Computed values

1. bare NiAl(110), O atom (bonded to 2 O) of intact adsorbed O3, coverage 1.08 per nm²: r2SCAN+rVV10 (remark: at best metastable, as a reacted form is lower) bond distance R(O–O) 1.47 Å, vertical distance above the highest heavy atom of the adsorbate-free surface 2.2 Å
2. pair of neutral O and Bi atoms in vacuum, lowest-energy electronic solution found: scalar-relativistic r2SCAN highest occupied one-electron energy level at an internuclear separation of 1.1 Å -3.74 eV, highest occupied one-electron energy level at an internuclear separation of 1.2 Å -3.59 eV, highest occupied one-electron energy level at an internuclear separation of 1.3 Å -3.60 eV, highest occupied one-electron energy level at an internuclear separation of 1.4 Å -3.72 eV, highest occupied one-electron energy level at an internuclear separation of 1.5 Å -3.89 eV, highest occupied one-electron energy level at an internuclear separation of 1.6 Å -4.09 eV
3. an O vacancy with added 2 H near the interface of amorphous Al2O3 on amorphous InGaZnO4, 5.1 Å into the amorphous Al2O3 from interface 1: HSE (remark: one site in one model; a nearby site is lower; a lower state of another sort isn't counted; a lower structure may be missing; not checked against measurements) energy gained by binding 2 separate interstitial H atoms from 5.2 Å into a-Al$_{2}$O$_{3}$ (positive if bound), E$_{F}$ at the bottom of the a-InGaZnO$_{4}$ conduction band 0.49 eV
4. V_O defect in amorphous In-Ga oxide, In/Ga = 3/1: HISS (remark: a learned potential made the glass; leaves out levels buried in the valence band; some of its traps are shallow in r2SCAN, and may ionise in a larger cell) std. dev. over sites of the occupied defect KS level, charge 0 0.43 eV
5. a-Al$_{2}$O$_{3}$/a-SiO$_{2}$ stack, Si atom (bonded to 4 O at 1.58 to 1.78 Å; 2.9 Å from the defect's centre; 0.5 Å into the amorphous SiO2 from the interface) at an O vacancy (charge +2; 1.7 Å into the amorphous SiO2 from the interface) in a stack: HSE (remark: one small model of the interface; atoms move off their sites; not converged with the cell's size) ground-state Si partial charge from intrinsic atomic orbitals 1.79 e
6. B-doped wurtzite GaN with B on 16.7% of cation sites, (0001) film, equibiaxial strain -2%, one SQS realization (Ga$_{40}$B$_{8}$N$_{48}$), single polarization domain: DFT-LDA (remark: not checked against measurements) C11 452 GPa, C12 180 GPa, C13 113 GPa, C33 439 GPa, C44 106 GPa
7. cobalt substituted for aluminum at the (101)[010] symmetrical tilt grain boundary in theta-CuAl$_{2}$, one Al atom replaced by solute per 0.92 nm² of GB, 3.5 Å from the boundary plane: r²SCAN (remark: not checked against measurements; a lower structure of the clean boundary exists) segregation energy relative to a substitutional site in bulk CuAl$_{2}$ (negative = favorable segregation) -0.07 eV
8. the gas-phase dissociative ionization e⁻ + AlF3(C2H4) → AlF3⁺ + C2H4 + 2 e⁻: B2GP-PLYP-D3(BJ)//ωB97X-D3(BJ) (remark: not checked against measurements) thermodynamic energy threshold E$_{thr}$ at 0 K 15.06 eV
9. gaseous CuCp(thf), name: (cyclopentadienyl)(tetrahydrofuran)copper: PBE0-D3(BJ)//ωB97X-D3(BJ) (remark: not checked against measurements; the ion is at best metastable; a dipole-bound anion wouldn't show in this basis) adiabatic EA (anion relaxes to weakly associated fragments) 0.08 eV
10. tantalum(III) nitride in P-6m2, isolated 0.76 nm thick (10-10) slab, asymmetric slab of 6 atomic layers, Ta-terminated top surface: r²SCAN relaxed interlayer spacing d_1,2 (layers numbered from the top) 0.858 Å, relaxed interlayer spacing d_2,3 (layers numbered from the top) 1.686 Å, relaxed interlayer spacing d_3,4 (layers numbered from the top) 0.850 Å
11. PH$_{3}$(ads) on clean Mo(110), molecular adsorption, coverage 0.89 nm⁻²: r2SCAN+rVV10 (remark: at best metastable, as a reacted form is lower in r2SCAN+rVV10) net Bader charge of the adsorbate -0.18 e, adsorption-induced work function change -0.26 eV
12. gaseous ICl2, name: iodine dichloride: ωB97X-D3(BJ) ZPE 0.045 eV
13. Hf3AlN in Cmcm, r2SCAN structure, axes a < c < b: r2SCAN + SOC mean Fermi velocity v$_{F}$ 4.76 ×10⁵ m/s
14. methylated a-SiO$_{2}$ representing SiOCH, with surface densities of 2.8 nm⁻² for Si-CH$_{3}$ and 1.4 nm⁻² for OH, reaction C4H12NSi* + H2O → C4H13NOSi + H* at a full inhibitor layer of bis(dimethylamino)dimethylsilane (bound by SiMe2(NMe2)2 + H* → SiC4H12N* + C2H7N; 0.7 per nm²), supercell area of 1.45 nm²: ωB97M-V//r2SCAN+rVV10 (remark: r2SCAN+rVV10 missed its lab check on layers' densities and losses; one patch of a glass that a learned potential made; the slab may have a lower form) activation energy from the adsorbed state 1.63 eV, transition-state energy relative to the separated reactants 1.32 eV, ΔE$_{r}$ for forming the adsorbed products from the non-interacting reactants -0.17 eV, net reaction energy with reactants and products at infinite separation 0.69 eV, energy cost of desorbing the volatile by-product 0.85 eV
15. ceria (CeO2) in Fm-3m, Mo on Ce's site: HSE (remark: a further charge may be stable) most positive thermodynamically stable charge state 2 e, lowest stable defect charge state 0.00 e
16. gas-phase activation of SiH$_{4}$ by Rh(Me-amd)(CO)$_{2}$ to give the oxidative addition product RhH(Me-amd)(SiH$_{3}$)(CO)$_{2}$, Me-amd: N,N'-dimethylacetamidinate: r2SCAN-D4//ωB97X-D3(BJ) (remark: the same calculation in ωB97M-V missed its lab check on transition metals' reaction enthalpies) 298 K reaction enthalpy -12.3 kJ/mol
17. bare Cu(111) substrate, ordered monolayer of the thiol C11H25NS (R-SH → RS* + ½ H2, R = 11-aminoundecyl), packing density 4.55 molecules/nm², 1 per supercell: rev-vdW-DF2 (remark: this kind of calculation missed its lab check; without the metal adatoms that real thiolates bind; such tilts were far too large) tail tilt angle θ from the surface normal 39 deg
18. amorphous indium gallium zinc oxide with an atomic ratio of In:Ga:Zn = 2:1:2, O atom (neighbours Ga at 1.83 Å (which has 4 O), Ga at 1.83 Å (4 O), In at 2.14 Å (6 O)), pristine, quenched model 3, 1 eV broadening, energies calibrated against the measured ZnO peak: r2SCAN with a full core hole (remark: not checked against measurements; a learned potential made the glass) O K-edge peak absorption cross section (single peak) 1.36 Mb
19. pair of neutral Na and V atoms in vacuum, lowest-lying state found, unrestricted orbitals: scalar-relativistic r2SCAN net number of unpaired spins at a separation of 0.15 Å 4, net number of unpaired spins at a separation of 0.2 Å 2, net number of unpaired spins at a separation of 0.25 Å 2, net number of unpaired spins at a separation of 0.3 Å 2, net number of unpaired spins at a separation of 0.35 Å 2, net number of unpaired spins at a separation of 0.4 Å 0.00
20. polar orthorhombic (Pca21) HfO2 with La on 6.25% of the cation sites, Sc on 6.25% of the cation sites and compensating vacancies on 3.12% of the O sites, stress-free, one quasi-random Hf28La2Sc2O62 cell: GGA-PBEsol (remark: not checked against measurements) mean high-frequency relative permittivity 5.10
21. non-crystalline SiO$_{2}$ with 1 mol of OH per 6 mol of Si (simulation cell Si$_{36}$O$_{75}$H$_{6}$), one HF molecule, at one supercell's bottleneck, ringed by 9 Si and 9 O atoms and centred 2.63 Å from the nearest atom of the empty host, with a closest H–O contact of 1.72 Å: r2SCAN on r2SCAN+rVV10 geometries (remark: not checked against measurements; the glass is a bond-switching model; a lower path may be missing) activation energy for permeation, from the gas phase to the top of the easiest path through the glass -0.17 eV, diffusion barrier (highest point on the lowest-barrier path through the glass, relative to the lowest-energy site) 0.42 eV
22. gas-phase reaction Rh(C2H4)2(acac) → Rh(C2H4)2 + acac, acac: acetylacetonate: rev-vdW-DF2//PBE0-D3(BJ) (remark: not checked against measurements) ΔH_298K of reaction 376.9 kJ/mol
23. reduced-density amorphous InGaZnO$_{4}$ (ρ = 5.24 g cm⁻³), O atom (bonded to 2 In, 1 Ga and 1 Zn; 3.60 Å from the defect) at an O vacancy holding one H (charge +1; as H on metal; the missing O was bonded to 2 In and 2 Zn; nearest metals In at 2.2 Å, Zn at 2.3 Å, Zn at 3.2 Å, In at 3.3 Å and Ga at 3.5 Å): LAK on r2SCAN geometries (remark: such values missed their lab check; a learned potential made the glass; includes a lasting rearrangement of the glass; the sign means little, as η is near 1) NQCC C_Q for ¹⁷O -1.42 MHz
24. H-transfer step from adsorbed BH$_{2}$N(CH$_{3}$)$_{2}$ to the W(110) surface, BH$_{2}$N(CH$_{3}$)$_{2}$* → BHN(CH$_{3}$)$_{2}$* + H*: rev-vdW-DF2 (remark: this method missed its lab check) activation energy (E$_{a}$) relative to the adsorbed reactant state 0.44 eV, E$_{a}$,app (from the gas-phase reactant) -2.30 eV
25. monoclinic (P21/c) Hf0.25Zr0.75O2 with Y on 12.5% of the cation sites and compensating vacancies on 3.12% of the O sites, stress-free, one quasi-random Zr21Hf7Y4O62 cell: HSE (remark: not checked against measurements) shortest cell edge in the pseudocubic setting 5.187 Å, intermediate pseudocubic lattice parameter 5.214 Å, length of the longest pseudocubic cell edge 5.338 Å
26. gaseous SiH2ClSiHCl2: ωB97X-D3(BJ) dipole moment μ 1.10 D
27. metallic silver in Fm-3m, Ag-site Li at the energy barrier top for 1/6[11-2] shear on (111): r²SCAN Bader charge of Li at the site nearest the fault plane 0.87 e, nearest-neighbour distance of Li at the site closest to the fault plane 2.81 Å, Bader charge of Li far from the fault 0.87 e, nearest-neighbor distance of Li far from the fault 2.884 Å, relaxation volume Ω$_{rel}$ in the bulk-like region distant from the fault -2.4 Å3
28. ordered Sc$_{0.125}$Al$_{0.875}$N in Cm, Ni$_{Al}$ center, ordered compound, not a random alloy, Wyckoff site 2a, 4 × N at d$_{avg}$ = 1.91 Å: r²SCAN no. of unpaired e⁻ (charge 0) 3, no. of unpaired e⁻ (charge -1) 2, no. of unpaired e⁻ (charge -2) 1, no. of unpaired e⁻ (charge -3) 0.0, on-site magnetic moment of Ni in the 0 charge state, integrated over the PAW sphere 1.76 μB, on-site magnetic moment of Ni in the -1 charge state, integrated over the PAW sphere 1.55 μB
29. an O vacancy near the interface of SiO2 on the polar faces of GaN, 0.7 Å into the amorphous SiO2 from interface 1, the Ga face, (0001), of GaN against SiO2, total charge +1, reaction: H in the O vacancy → the vacancy + H on a nearby anion: HISS (remark: one path at one site in one model; not checked against measurements) forward energy barrier 2.50 eV, barrier height for the reverse reaction 1.82 eV, E$_{FS}$ − E$_{IS}$ 0.67 eV
30. the gas-phase ion-pair formation e⁻ + CoMe → Co⁺ + CH3⁻ + e⁻: ωB97M-V//ωB97X-D3(BJ) (remark: not checked against measurements; the double hybrid and the other functionals disagree) thermodynamic energy threshold E$_{thr}$ at 0 K 9.81 eV
31. SiH$_{2}$N(C(CH$_{3}$)(NCH$_{3}$))(CH$_{3}$)* → SiHN(C(CH$_{3}$)(NCH$_{3}$))(CH$_{3}$)* + H* on Si-terminated RhSi(011) (MnP-type, b < a < c): r2SCAN+rVV10//rev-vdW-DF2 (remark: not checked against measurements) energy of reaction with all species adsorbed separately -0.17 eV
32. β-Si$_{3}$N$_{4}$(0001) (6.0 NH$_{2}$/nm², 6.0 NH/nm²), C atom (in C9H24HfN3; bonded to 3 H and N; C-N 1.46 Å; one of 2 alike) of the adsorbed product of the step N-H* + Hf(NEtMe)4 → N-Hf(NEtMe)3* + HNEtMe, at a coverage of 0.67/nm²: PBEsol ΔSCF on r2SCAN+rVV10 geometries (remark: its lab check passed, but had no case like this; the product may have lower forms) carbon 1s ionisation energy referred to the adsorbate-free surface's vacuum level after calibration against a single measured line 289.14 eV